DFT results

With MACE-MPA-0 (machine-learned potential), we obtain for ordered Sn0.25Ge0.5Si0.25O2 in Cmmm a volume of 9.9 Å³/atom.
Calculations on ZrCo6Ge3Si3 in P-6m2 (+2% biaxial strain in the (0001) plane) with DFT-r2SCAN yield an energy relative to the unstrained cell of 10.34 meV/atom and a mean in-plane stress, positive in tension of 6.552 GPa.